First-principles data

| Compound | Space group | Theory | Hole conductivity effective mass (directional harmonic mean) [mₑ] |
|---|---|---|---|
| SrAlSiH | P3m1 | rev-vdW-DF2 | 0.906 |